Formula  Symmetry  Functional  Result
CsHF  C2/m  HSE  theoretical band gap 7.31 eV
TiPd2Sb  P4/mmm  HISS  lowest optical phonon at the zone centre (negative if imaginary) 60.32 cm⁻¹
BeF2  I-42d  r²SCAN  theoretical band gap 9.31 eV
Ag2Zn3Sr  P6/mmm  GGA-PBEsol  volume 19.0 Å³ per atom